DFT results

Q: What does r2SCAN+rVV10 give for HNMe2 adsorbed on hydroxylated monoclinic ZrO2(-111), with 2.3 terminal OH, 2.3 bridging OH and 2.3 H2O per nm² (intact molecule, surface coverage 0.75 nm^-2)?
A: The net Bader charge on the adsorbate is 0.07 e and the vacuum level shift on adsorption is -0.47 eV.

Q: What does DFT (r2SCAN) give for Cl_O in amorphous In-Ga-Zn-O (In:Ga:Zn = 2:1:1) (remark: a learned potential made the glass; not checked against measurements; a lower hop is often missed; one hop doesn't show how mobile it is)?
A: The standard deviation over sites of the lowest single-hop barrier (charge +1, Cl moves to another place) is 0.65 eV.

Task: estimate the PBE0-D3(BJ) on r2SCAN+rVV10 geometries result for the reaction Al-O + H2 → Al-H + H-O of one molecule with one Al-O bond in amorphous Al3O3N (at one 1.79 Å bond picked as typical, with the attacked Al bonded to 2 O and 2 N, and the leaving O to 3 Al at angles of 119° and 139° to the bond) (remark: barely checked against measurements; a learned potential made the glass; other bonds change too; probably about 0.2 eV too low, to judge by coupled cluster on molecules; the search is unsure in glasses with a metal; the attacked bond doesn't fully break).
Answer: transition-state energy (relative to the free gas and the empty glass) 2.51 eV

Q: What does rev-vdW-DF2 give for the transition state for diffusion of H into the Mo(111) surface (the most weakly bound atom of an adsorbed layer of 9.7 H atoms/nm² (5 per cell), with the others left on the surface, between its most stable site on the surface and that up to 2.15 Å deep)?
A: The vibrational frequency of H in the fixed host (lower of two modes across the path) is 1290 cm⁻¹ and the vibrational frequency of H in the fixed host (higher of two modes across the path) is 1869 cm⁻¹.

Q: What does DFT (r2SCAN) give for a Ca-for-Li substitution in trigonal lithium metaniobate?
A: The distance from the Ca atom to its nearest neighbour, O (charge +1) is 2.19 Å and the displacement of the Ca atom from the lattice site (charge +1) is 0.28 Å.

Task: estimate the DFT (r2SCAN) result for niobium(III) nitride in Fm3̄m, no. 225 (constant hydrostatic P = −2 GPa, tension ∥ [100], other σij relaxed, σ and ε referenced to the state under P alone) (remark: in r2SCAN the structure is unstable, or nearly so, even before it's strained).
Answer: true tensile stress (at 15% tensile strain) 28.0 GPa

Q: What does DFT (r2SCAN) give for the H–C complex (Hᵢ–C_{As}) in zinc-blende boron monoarsenide (charge 0, C3v symmetry, local vibrational mode: the highest of 9, mainly a stretch of C-H) (remark: rough, as the stretch pulls hard on its neighbours)?
A: The isotope shift of the harmonic wavenumber (D in place of the defect's H) is -523.9 cm-1 and the harmonic H/D wavenumber ratio (D in place of the defect's H) is 1.396.

Q: What does RPBE//rev-vdW-DF2 give for the surface reaction CH₃CCH₂* → CH₃C* + CH₂* on θ-phase CuAl₂(101) (Al/Cu termination) (remark: not checked against measurements)?
A: The reaction energy (each species adsorbed separately) is 1.02 eV.

Q: What does HISS give for an O vacancy with added NH near the interface of Al2O3 on As-terminated In0.5Ga0.5As(001) (located 1.0 Å into the amorphous Al₂O₃ film from interface 1, the upper As-terminated (001) In₀.₅Ga₀.₅As surface) (remark: one site in one model; shallow levels aren't counted)?
A: The stable charge across the gap of In0.5Ga0.5As is 0.00 e.

Task: estimate the harmonic transition-state theory on r2SCAN+rVV10//rev-vdW-DF2 result for the reaction CHC(C)NCCHN* → CHC(C)N* + CCHN* on Co/Si-terminated CoSi2(110) (remark: the same calculation in rev-vdW-DF2 missed its lab check on barriers).
Answer: log10 of the forward rate constant in s⁻¹ (200 °C) 4.3, log10 of the forward rate constant in s⁻¹ (300 °C) 5.8, log10 of the forward rate constant in s⁻¹ (400 °C) 6.9 and log10 of the backward rate constant in s⁻¹ (300 °C, per site at unit coverages) -4.3

Q: What does B3LYP-D4/C-PCM give for the aqueous oxidation of the Al-Sb bond of AlCl2(H2O)-SbH2 (a cluster model of AlSb) by Br2 (3 further explicit waters, etchant at 1 mol/L, one-step oxidation) (remark: this method missed its lab check; rough, as its top isn't a saddle; the metal has fewer neighbors than in many solids, so may react far more easily than its film; the metal may hold too few waters; ωB97M-V's barriers on metals are below measured ones)?
A: The Gibbs energy rise at 25 °C (between the two points that set ωB97M-V's barrier) is 21.9 kJ/mol.

Q: What does hybrid DFT (HSE06) give for interstitial H near the interface of pseudomorphic Si on Si0.75Ge0.25(001) (4.1 Å into the Si from interface 1, bonded to 2 Si at charge +1, bonded to 1 Si at charge -1, Fermi level at the VBM of Si0.75Ge0.25, against H2 molecules) (remark: one site in one model; not checked against measurements)?
A: The formation energy (charge +1) is 1.03 eV, the formation energy (charge 0) is 1.72 eV and the formation energy (charge -1) is 2.20 eV.